Calculated properties

Al(CH3)3 adsorbed on I-precovered (6.4 nm⁻²) Al-terminated Al3Ti(110), 1.4 nm² cell / rev-vdW-DF2 (remark: the layer has a lower arrangement that the search missed) / longest Al–C bond in the adsorbed species: 1.98 angstrom
3C-SiC (F-43m), Co on Si's site, 3C polytype, charge 0, spin 1/2, about Cs symmetry, nucleus: Co with 4 C at 1.93 to 1.94 Å, part of the defect and with the most spin / PBEsol on HSE06 geometries (remark: transition-metal guests' couplings missed their lab check; another electronic state than HSE06's; the orbital term is left out, and may be large) / A_iso(⁵⁹Co): -35.6 MHz / b(⁵⁹Co) (defined by A∥ = a + 2b): 93.5 MHz
interstitial H near the a-La2O3/a-SiO2 interface, 1.6 Å into the amorphous La2O3 from interface 2, bonded to 1 La + 1 O at charge +1, bonded to 4 La at charge -1 / hybrid DFT (HSE06) (remark: one site in one model; includes a wider rearrangement of the stack; not converged with the cell's size; its depth differs with its charge; this method missed its lab check; includes rebonding) / 1D configuration coordinate offset ΔQ, charge states +1/-1: 23.2 amu^½ Å
amorphous oxide of In and Zn in the atomic ratio 1:3, O atom (neighbours Zn at 1.85 Å (which has 3 O), Zn at 1.89 Å (4 O), Zn at 1.89 Å (4 O); 3.74 Å from the defect) at an O vacancy (charge 0; the missing O was bonded to 1 In and 3 Zn; nearest metals Zn at 1.8 Å, Zn at 1.9 Å, In at 2.2 Å, Zn at 2.8 Å and Zn at 3.4 Å) / HSE06 ΔSCF on r2SCAN geometries (remark: not checked against measurements; a learned potential made the glass) / O 1s core-level shift (CLS) from the mean O binding energy in the pristine film: -0.03 eV
gas-phase reaction Hf(CH3O)(MeCp)2(CH3) + SiH(NH2)3 → HfH(MeCp)2(CH3) + Si(NH2)3(OCH3), second reactant: a molecular model of a hydride on nitride; surface modeled: silicon nitride / transition-state theory with Eckart tunneling on ωB97M-V//ωB97X-D3(BJ) (remark: not checked against measurements; part of the path wasn't followed, so the barrier may be higher) / base-10 logarithm of the high-pressure-limit probability of reaction per collision at 100 °C: -9.5 / base-10 logarithm of the high-pressure-limit probability of reaction per collision at 200 °C: -9.0 / base-10 logarithm of the high-pressure-limit probability of reaction per collision at 300 °C: -8.7 / base-10 logarithm of the high-pressure-limit probability of reaction per collision at 400 °C: -8.5
A-type La2O3, substitutional carbon impurity at the lanthanum site, net spin 0 μB at charge +1 and 1 μB at charge 0 / DFT (r2SCAN) (remark: one charge is never the lowest (negative U); this method missed its lab check) / trap level Et − Ev (+/0): 3.94 eV / trap depth Ec − Et (+/0): 0.29 eV
Al-Ir compound Al3Ir (P63/mmc, #194), free-standing [0001] nanowire (d = 0.98 nm), 38 atoms per repeat, as Al28Ir10 / RPBE on rescaled r2SCAN geometries (remark: not checked against measurements; partly reconstructed from the ideal cut; run without spin, though it may be magnetic) / formation energy per atom relative to the bulk compound at 0 K (chemical potential of excess atoms taken from iridium metal): 0.511 eV/atom / surface energy per nominal area at 0 K (excess atoms referenced to Ir metal): 1.28 J/m^2
F_O in low-density a-InGaZnO4 (5.24 g/cm³), at an O site originally bonded to Ga at 1.80 Å, Ga at 1.87 Å, Zn at 1.95 Å / DFT (r2SCAN) (remark: a learned potential made the glass; not checked against measurements; one site in one model; may include the glass's own relaxation) / Fermi level, counted upwards from the conduction band minimum, at which the ion takes two electrons and parts into a neutral O vacancy and a distant ion (charge +1): 0.45 eV
Co (P63/mmc, #194), under a constant hydrostatic pressure of 4 GPa, in shear on (0001) along [1-100], other stresses relaxed, stress and strain counted from the hydrostatic state / DFT-PBEsol / ρv² of the slowest elastic wave under 8.8% shear strain: 33.6 GPa
alpha-cristobalite SiO2 (101) surface carrying 4.9 × 10¹⁴ single silanols/cm², band of the skeletal bend at C bonded to O and Ru (mixed with the skeletal bend at Ru bonded to seven C and O; antisymmetric Ru-C stretch of C bonded to O and Ru; the 2nd highest in wavenumber of 3 such; one mode per cell) at the reacting site before the step O-Ru(C5H5)(CO)2* + H2O → O-Ru(OH)(CO)2* + CpH (earlier: RuCpEt(CO)2 binds at O-H and loses Et as C2H6), 1.6 nm² cell / r2SCAN+rVV10 / relative weight of the specified vibration in the band: 40 %
hafnium zirconium oxide HfZrO4 (Pc, #7), substitutional zinc impurity at the hafnium site, polar orthorhombic phase, Hf and Zr in alternate (001) planes, charge -1, spin 1/2, about C1 symmetry, nucleus: Zn with 6 O at 2.09 to 2.26 Å, part of the defect, 2.09 Å from the atom with the most spin / DD-PBE0 on HSE06 geometries (remark: this charge is never the stable one; the sign means little, as η is near 1) / CQ(⁶⁷Zn): -9.96 MHz
exchange reaction C2H2O4 + [Ta(C2O4)(OH)4]⁻ ⇌ H2O + [Ta(C2O4)2(OH)2(H2O)]⁻ in aq. solution, ligand, in any protonation state: oxalate / PBE0-D3(BJ)/SMD//B3LYP-D4 with no outer waters (remark: not checked against measurements, and ωB97M-V/SMD's mean absolute error on binding constants is 9.3 log units) / log K value for the reaction at 25 °C: 5.5